First-principles data

We ran r2SCAN+rVV10 on one Ag atom on defect-free freestanding single-layer 1T-TiS2 (remark: this method missed its lab check) and found that its adsorption energy at the most stable site, relative to the isolated atom (positive = bound) is 2.16 eV, its transition-state energy for penetration relative to the free atom is 0.71 eV, its most favourable site energy per Ag atom relative to bulk Ag is 1.01 eV and its energy relative to bulk Ag at the transition state for passing through is 3.87 eV.
We ran ωB97X-D3(BJ) on the pre-reaction complex of the gas-phase ligand exchange WOCl4 + AlH(CH3)2 → WH(O)Cl3 + Al(CH3)2Cl (singlet spin state) and found that its d(W–Cl) for the bond broken by the reaction is 2.28 Å, its Mayer bond order of the reaction's scissile W–Cl bond is 1.17, its d(Al–H) for the bond broken by the reaction is 1.83 Å, its Mayer bond order of the reaction's scissile Al–H bond is 0.28, its W–H separation for the bond created by the reaction is 1.83 Å and its MBO of the W–H bond that forms in the reaction is 0.62.
We ran r2SCAN+rVV10//rev-vdW-DF2 on the Mo(110) surface reaction step Al(CH3)2(s) + MoOCl3(s) → Al(CH3)2Cl(s) + MoOCl2(s), with (s) denoting an adsorbed surface species (remark: this method puts whole depositions too far uphill) and found that its reaction energy E_rxn, non-interacting separate adsorbates is 0.12 eV.
When the reaction As (second layer) + Si (top layer) → As (top layer) + Si (second layer) (direct exchange between the top two layers; the two bonded atoms swap places directly, with no adatom or vacancy to help) on clean Si(001)-2×1, strained by +3.0% in its plane (2.51 nm² cell) is calculated with transition-state theory on HSE06-D3(BJ)//r2SCAN+rVV10 (remark: not checked against measurements; a bare dimer is flat rather than buckled in some state; a higher saddle may lie on the way; a structure isn't fully relaxed; its electronic state is in doubt; on this stretched face a flat dimer may be lower), the log10 of the rate constant in s⁻¹ at 400 °C is 2.3, the log10 of the rate constant in s⁻¹ at 600 °C is 4.8, the log10 of the rate constant in s⁻¹ at 800 °C is 6.3 and the log10 of the rate constant in s⁻¹ at 1000 °C is 7.4.
When an In atom (bonded to 5 O; 3.53 Å from the defect) at an O vacancy holding one H (charge -1; as H on metal; the missing O was bonded to 2 In, 1 Ga and 1 Zn; nearest metals Ga at 1.9 Å, Zn at 1.9 Å, In at 2.1 Å, In at 2.3 Å and In at 3.7 Å) in amorphous multicomponent oxide with In, Ga and Zn cations in a mole ratio of 3:1:2 is calculated with r2SCAN meta-GGA (remark: such values missed their lab check, which had only other elements; a learned potential made the glass; metals trap two of the electrons, and in HSE06 such forms are almost never as stable as charge +1), the ¹¹⁵In quadrupolar coupling constant C_Q is -267 MHz and the quadrupole asymmetry parameter η is 0.77.
We ran optB88-vdW//rev-vdW-DF2 on the reaction Al(C2H5)Br* → Al(C2H5)* + Br* on Al-terminated Al3Ti(110) (remark: this method puts whole depositions too far uphill) and found that its reaction energy E_rxn, non-interacting separate adsorbates is 0.22 eV.
When R3m InGaZnO4 with 25% of the Zn atoms replaced by Sb (3.1×10²¹ cm⁻³) (crystalline, Ga and Zn in distinct layers, ordered neutral dopants, lattice constants fixed at pristine r2SCAN values, dopant site symmetry m, SOC neglected) is calculated with LAK on r2SCAN geometries (remark: not checked against measurements; its carriers are neither clearly free nor bound), the CB group velocity divided by that of the pristine host, corrected for supercell folding and taken at the level one electron per impurity atom would reach is 0.82, the unfolded conduction-band spectral weight at the Fermi level expected for one electron per dopant is 63 %, the projection of the conduction band onto Sb atoms at the Fermi energy for one electron per dopant atom is 13 % and the fraction of the conduction band on the replaced host atom prior to doping, at the filling level for one electron per dopant is 2.0 %.
We ran CCSD(T)//ωB97X-D3(BJ) on cleavage of the InH(OH)–OH bond in gas-phase InH(OH)2 (remark: not checked against measurements) and found that its D_0 is 3.82 eV.
When hfac ligand loss on Rh(111) (RhO(hfac)* → RhO* + hfac*) (hfac: hexafluoroacetylacetonate) is calculated with RPBE//rev-vdW-DF2 (remark: this method puts whole depositions too far uphill), the reaction energy E_rxn, non-interacting separate adsorbates is 0.68 eV.
When an O atom (bonded to 3 In and 1 Zn at 1.96 to 2.54 Å) in amorphous oxide of In and Zn in the atomic ratio 1:1 (no defects, quench #1) is calculated with r2SCAN with semicore states (remark: such values missed their lab check; a learned potential made the glass), the C_Q(¹⁷O) is 2.72 MHz.
When an O atom (bonded to 2 In and 2 Zn at 2.04 to 2.15 Å) in amorphous multicomponent oxide with In, Ga and Zn cations in a mole ratio of 2:1:1 (no defects, quench #4) is calculated with HSE06 on r2SCAN geometries (remark: such values missed their lab check; a learned potential made the glass; the sign means little, as η is near 1), the C_Q(¹⁷O) is -3.87 MHz.
When a P_{O} center in monoclinic Ga2O3 (charge +1, on the O site with 3 Ga at 1.84 to 1.94 Å, atom: P with 1 O at 1.74 Å and 3 Ga at 2.22 to 2.24 Å, part of the defect) is calculated with r2SCAN ΔSCF (remark: such values missed their lab check, which had only other elements), the P 2p binding energy minus that of phosphorus substituting for gallium in charge state +2 is -4.55 eV, the initial-state term of ΔEB(P 2p) (reference: P on the Ga site, defect charge +2) is -3.65 eV and the core-hole screening contribution to the P 2p binding-energy shift with respect to substitutional P_Ga with charge +2 is -0.90 eV.